Computed values

BaCa8Sr4 in C2/m, no. 12, (110) surface, slab thickness = 5.2 Å by DFT (r2SCAN) -> average DOS within approximately ±0.2 eV of the Fermi level 1.344 states/eV per atom
Cu4MoPt5 in P4/mmm, no. 123, (101) surface, slab thickness = 5.4 Å by hybrid DFT (HSE06) -> theoretical bandgap energy 0.0 eV
BaNb2O8Sn in P-1, no. 2, neutral O vacancy defect (v_O) (site 2 of 3), supercell size: 36 atoms, reference: pure elements by hybrid DFT (HSE06) -> energy of formation 5.5 eV
GeSn in C2/m, no. 12 by DFT (r2SCAN) -> average DOS within approximately ±0.4 eV of the Fermi level 0.040 states/eV per atom
MoS6SnW in Cm, no. 8 by r2SCAN+D3(BJ) -> average distance from S to its 2 nearest neighbors 2.451 Å
CdPb4S5 in Immm, no. 71 by MACE-MPA-0 (machine-learned potential) -> volume 26 A^3/atom
Ga4NP2As in P3m1, (11-20) surface, 9.3 Å film by DFT-LDA (remark: doubtful: it includes the strain energy of another functional's geometry) -> surface energy γ 0.4 J m-2
TaAu4 in I4/mmm, (110) surface, 8.2 Å film by DFT (PBEsol) -> work function 4.9 eV